Calculated properties

Compound & Space group & Method & Result \\
\hline
Ti6VO12 & R-3 & r2SCAN, with independent particles & film extinction coefficient at 193 nm 1.44; Re(ñ) of the film at 193 nm 2.61 \\
Zr$_{5}$CoSb$_{3}$ (11-20) & No. 193 & DFT (r2SCAN) & vacuum work function 4.0 eV \\
Ba$_{2}$LaTaO$_{6}$ & No. 12 & r2SCAN with the gap of HSE06, with independent particles & n$_{max}$ at 633 nm 2.06 \\
ordered Ga$_{0.5}$Al$_{0.5}$P (112) & No. 115 & DFT (r2SCAN) & ionization energy 5.8 eV \\